DFT results

MnGeS4 [C2/m], sheet, 1 layer | DFT-LDA | cleavage energy 0.32 J/m²
Sn2Se3Te [Pm], sheet, 1 layer | r2SCAN+D3(BJ) | cleavage energy 0.30 J/m²
Mo4Se7S [R3m], sheet, 2 layers | rev-vdW-DF2 | cleavage energy 0.35 J/m²
monoclinic Mo2WTa2S10 [Cm], freestanding sheet, 2-layer stack | rVV10 | cleavage energy 0.51 J/m²
hexagonal germanium monosulfide [P63mc], freestanding sheet, 3-layer stack | DFT-LDA | cleavage energy 0.54 J/m²
Zr3Se4Te2 [C2/m], sheet, 1 layer | rVV10 | cleavage energy 0.39 J/m²
trigonal CoTeS [P3m1], freestanding sheet, 4-layer stack | rVV10 | cleavage energy 0.72 J/m²
HfSn3S5Se3 [Pm], sheet, 2 layers | r2SCAN+D3(BJ) | cleavage energy 0.31 J/m²
monoclinic WTaS3Te [Cm], freestanding sheet, 1-layer | rVV10 | cleavage energy 0.48 J/m²
trigonal Mg2SeI2 [P-3m1], freestanding sheet, 1-layer | optB86b-vdW | cleavage energy 0.27 J/m²
tetragonal Cu2Ca3O4Br2 [I4/mmm], freestanding sheet, 2-layer stack | r2SCAN+D3(BJ)-ATM | cleavage energy 0.26 J/m²
monoclinic Zr2Se3Te [C2/m], freestanding sheet, 2-layer stack | HSE06+D3 | cleavage energy 0.24 J/m²
AlAsSiS [P3m1], sheet, 2 layers | HSE06+D3 | cleavage energy 0.23 J/m²
orthorhombic chromium sulfide chloride [Pmmn], freestanding sheet, 1-layer | r2SCAN+rVV10 | cleavage energy 0.26 J/m²
monoclinic InSbSe [Cm], freestanding sheet, 1-layer | rev-vdW-DF2 | cleavage energy 0.27 J/m²
PtSn2Nb2S10 [Cm], sheet, 1 layer | r2SCAN+D3(BJ) | cleavage energy 0.33 J/m²
monoclinic BiSb5Se6Te3 [Cm], freestanding sheet, 1-layer | MACE-MPA-0+D3(BJ) (machine-learned potential) | cleavage energy 0.41 J/m²
α-zirconium nitride chloride [Pmmn], freestanding sheet, 3-layer stack | r2SCAN+rVV10 | cleavage energy 0.23 J/m²
Mo2S2SeTe [Pm], sheet, 3 layers | r2SCAN+D3(BJ) | cleavage energy 0.50 J/m²
MoSSe [Pnnm], sheet, 3 layers | rVV10 | cleavage energy 0.48 J/m²
Hf3Pt2Se10 [C2/m], sheet, 1 layer | rVV10 | cleavage energy 0.38 J/m²
monoclinic Sn2TaZrSe8 [P2/m], freestanding sheet, 1-layer | rVV10 | cleavage energy 0.38 J/m²
AcSbOSe2 [P4/nmm], sheet, 2 layers | rVV10 | cleavage energy 0.59 J/m²
monoclinic Ni2TaS3 [P21/m], freestanding sheet, 2-layer stack | rev-vdW-DF2 | cleavage energy 0.40 J/m²
HgPtCl6 [C2/m], sheet, 2 layers | PET-OMat-S+D3(BJ) (machine-learned potential) | cleavage energy 0.26 J/m²
monoclinic BaSbSe2F [P21/c], freestanding sheet, 1-layer | SevenNet-0+D3(BJ) (machine-learned potential) | cleavage energy 0.48 J/m²
monoclinic Sb6SSe3Te5 [Cm], freestanding sheet, 2-layer stack | HSE06+D3 | cleavage energy 0.24 J/m²
monoclinic TiSTe [P2/m], freestanding sheet, 2-layer stack | DFT-LDA | cleavage energy 0.31 J/m²
rhombohedral BiSbTe3 [R3m], freestanding sheet, 2-layer stack | PET-OMat-S+D3(BJ) (machine-learned potential) | cleavage energy 0.40 J/m²
monoclinic PtSSe [Cm], freestanding sheet, 2-layer stack | HSE06+D3 | cleavage energy 0.36 J/m²
monoclinic TiHf2Se2Te4 [C2/m], freestanding sheet, 2-layer stack | vdW-DF3-opt2 | cleavage energy 0.35 J/m²
monoclinic SnSr2I6 [C2/m], freestanding sheet, 1-layer | SevenNet-l3i5+D3(BJ) (machine-learned potential) | cleavage energy 0.18 J/m²